Simulation summary

With r2SCANh, we obtain for Ba$_{2}$GeO$_{4}$ (dibarium germanate) (space group Fddd, No. 70) (keeping the Ba$_{2}$SiO$_{4}$ lattice) a calculated band gap E$_{g}$ of 5.37 eV.